First-principles data

| crystal | symmetry | theory | result |
|---|---|---|---|
| LaRh2Y | Amm2 | r2SCAN meta-GGA | states at the Fermi level per eV per atom of its element (La 5d) 0.25; states at the Fermi level per eV per atom of its element (La 4f) 0.027; states at the Fermi level per eV per atom of its element (Y 4d) 0.22; states at the Fermi level per eV per atom of its element (Rh 4d) 0.14 |
| Bi2CNb2 | R-3m | r²SCAN+rVV10 | states at the Fermi level per eV per atom of its element (Nb 4d) 0.75; states at the Fermi level per eV per atom of its element (C 2p) 0.090; states at the Fermi level per eV per atom of its element (Bi 6s) 0.013; states at the Fermi level per eV per atom of its element (Bi 6p) 0.33 |
| CaLaZn3 | Cmcm | r2SCAN meta-GGA | states at the Fermi level per eV per atom of its element (Ca 3d) 0.73; states at the Fermi level per eV per atom of its element (La 5d) 1.63; states at the Fermi level per eV per atom of its element (La 4f) 0.14; states at the Fermi level per eV per atom of its element (Zn 3d) 0.009 |
| AgAsSe | P21 | r2SCAN meta-GGA | states at the Fermi level per eV per atom of its element (Ag 4d) 0.002; states at the Fermi level per eV per atom of its element (As 4s) 0.003; states at the Fermi level per eV per atom of its element (As 4p) 0.027; states at the Fermi level per eV per atom of its element (Se 4p) 0.014 |
| Pt12TaY3 | P4/mmm | r2SCAN meta-GGA | states at the Fermi level per eV per atom of its element (Y 4d) 0.13; states at the Fermi level per eV per atom of its element (Ta 5d) 0.17; states at the Fermi level per eV per atom of its element (Pt 5d) 0.45 |
| Au4Ca2Mg3 | P21/c | r2SCAN meta-GGA | states at the Fermi level per eV per atom of its element (Ca 3d) 0.40; states at the Fermi level per eV per atom of its element (Au 5d) 0.040 |
| CaAu2Ga2 | I4/mmm | r2SCAN meta-GGA | states at the Fermi level per eV per atom of its element (Ca 3d) 0.44; states at the Fermi level per eV per atom of its element (Au 5d) 0.11; states at the Fermi level per eV per atom of its element (Ga 4s) 0.066; states at the Fermi level per eV per atom of its element (Ga 4p) 0.52 |
| In2LaSb2 | Cmcm | r²SCAN+rVV10 | states at the Fermi level per eV per atom of its element (La 5d) 0.24; states at the Fermi level per eV per atom of its element (La 4f) 0.053; states at the Fermi level per eV per atom of its element (In 5s) 0.086; states at the Fermi level per eV per atom of its element (In 5p) 0.22; states at the Fermi level per eV per atom of its element (Sb 5s) 0.020; states at the Fermi level per eV per atom of its element (Sb 5p) 0.21 |